According to r2SCAN+rVV10, the (100) surface of MgAg2GeS4 (space group I-4) (5.6 Å film) has a surface energy of 0.56 J/m².
At the HSE12s level, a (001)-oriented monoclinic RbHgBr3 surface (space group C2/m) (10.2-Å-thick slab) (remark: doubtful: it includes the strain energy of another functional's geometry) shows a surface energy of 0.06 J/m².
At the PET-OMat-S (machine-learned potential) level, the (010) surface of CuMoO4-III (space group P-1) (9.7 Å film) (remark: not the ground state) shows a surface energy of 0.68 J/m².
According to HSE, the (101) surface of Sc5Co4Cu (space group P4/mmm) (12.0 Å film) (remark: doubtful: it includes the strain energy of another functional's geometry) has a surface energy of 2.15 J/m².
According to GGA-PBEsol, the (010) surface of WMo (space group Amm2) (4.4 Å film) has a surface energy of 3.22 J/m².
According to r2SCAN+SOC, a (100)-oriented tetragonal ScAlGe surface (space group P4/nmm) (3.9-Å-thick slab) has a surface energy of 1.27 J/m².
At the PET-MAD-S 1.6 (machine-learned potential) level, a (110)-oriented orthorhombic Pt4Pd5Zn surface (space group Pmmm) (4.5-Å-thick slab) shows a surface energy of 1.62 J/m².
At the GGA-PBEsol level, a (110)-oriented tetragonal TiTaIr2 surface (space group P4/mmm) (8.2-Å-thick slab) shows a surface energy of 2.82 J/m².
At the r2SCAN+SOC level, a (100)-oriented ThSi2-type USi2 surface (5.8-Å-thick slab) shows a surface energy of 1.80 J/m².
At the GGA-PBEsol level, a (001)-oriented orthorhombic Au5Cu6Zn surface (space group Immm) (11.8-Å-thick slab) shows a surface energy of 1.38 J/m².
At the HISS level, a (10-10)-oriented C14 MgIr2 surface (13.4-Å-thick slab) (remark: doubtful: it includes the strain energy of another functional's geometry) shows a surface energy of 2.04 J/m².
At the HSE level, a (101)-oriented tetragonal Zr5RuCo4 surface (space group P4/mmm) (9.3-Å-thick slab) (remark: doubtful: it includes the strain energy of another functional's geometry) shows a surface energy of 2.44 J/m².
According to MS-B86bl, the (11-20) surface of Mg4PtPdGe2 (space group P-6m2) (10.9 Å film) (remark: doubtful: it includes the strain energy of another functional's geometry) has a surface energy of 0.92 J/m².
At the SCAN+rVV10 level, the (110) surface of InAlAsSb (space group Pmn21) (11.2 Å film) (remark: doubtful: it includes the strain energy of another functional's geometry) shows a surface energy of 0.61 J/m².
According to GGA-PBEsol, a (101)-oriented tetragonal SrRh2Sn2 surface (space group I4/mmm) (12.3-Å-thick slab) has a surface energy of 1.28 J/m².
According to PET-OMat-S (machine-learned potential), a (001)-oriented monoclinic BaTiO3 surface (space group P21/m) (12.6-Å-thick slab) has a surface energy of 0.32 J/m².
According to PET-MAD-S 1.6 (machine-learned potential), a (110)-oriented tetragonal Ba4MgIn surface (space group P4/mmm) (6.0-Å-thick slab) has a surface energy of 0.35 J/m².
At the HSE level, a (111)-oriented cubic Nb2Ru6B surface (space group Fm-3m) (9.1-Å-thick slab) (remark: doubtful: it includes the strain energy of another functional's geometry) shows a surface energy of 2.97 J/m².
At the MACE-MPA-0 (machine-learned potential) level, a (110)-oriented tetragonal HfZr4C4N surface (space group I4/mmm) (9.3-Å-thick slab) shows a surface energy of 1.94 J/m².
At the PET-OMat-S (machine-learned potential) level, the (001) surface of ScMnGe (space group P4/nmm) (13.4 Å film) shows a surface energy of 0.72 J/m².
According to rev-vdW-DF2, a (110)-oriented cubic AuCu surface (space group Pm-3m) (6.5-Å-thick slab) (remark: doubtful: it includes the strain energy of another functional's geometry) has a surface energy of 1.31 J/m².
At the HSE level, a (11-20)-oriented rhombohedral MgCN2 surface (space group R-3m) (4.9-Å-thick slab) shows a surface energy of 0.73 J/m².
At the PET-OMat-S (machine-learned potential) level, a (100)-oriented tetragonal ErPd2Si2 surface (space group I4/mmm) (4.1-Å-thick slab) shows a surface energy of 1.40 J/m².
According to MACE-MPA-0 (machine-learned potential), a (11-20)-oriented hexagonal UCuGa surface (space group P63/mmc) (9.1-Å-thick slab) has a surface energy of 1.40 J/m².
At the GGA-PBEsol level, a (100)-oriented orthorhombic IrIn2O6 surface (space group Pnnm) (10.0-Å-thick slab) shows a surface energy of 0.71 J/m².
At the MACE-MPA-0 (machine-learned potential) level, a (11-20)-oriented rhombohedral CoAg3Al3 surface (space group R3m) (7.1-Å-thick slab) shows a surface energy of 0.92 J/m².
At the LDA level, a (110)-oriented cubic MgPd2Cu surface (space group Fm-3m) (6.4-Å-thick slab) (remark: doubtful: it includes the strain energy of another functional's geometry) shows a surface energy of 1.79 J/m².
According to GGA-PBEsol, a (010)-oriented orthorhombic NiTi surface (space group Pnma) (6.1-Å-thick slab) has a surface energy of 2.42 J/m².
At the LDA+U level, a (110)-oriented cubic PrAu2In surface (space group Fm-3m) (5.0-Å-thick slab) (remark: doubtful: the cells may be in different spin or electronic states, so their differences needn't come from the stated change) shows a surface energy of 0.27 J/m².
At the r²SCAN level, the (11-20) surface of Ni3InBi (space group P-6m2) (4.3 Å film) shows a surface energy of 0.76 J/m².
At the GAM level, a (110)-oriented tetragonal Pb3Sn2S3Se2 surface (space group I4mm) (11.8-Å-thick slab) (remark: doubtful: it includes the strain energy of another functional's geometry) shows a surface energy of 0.03 J/m².
At the PBEsol+U level, the (001) surface of MgEr2 (space group I4/mmm) (6.6 Å film) (remark: doubtful) shows a surface energy of 1.50 J/m².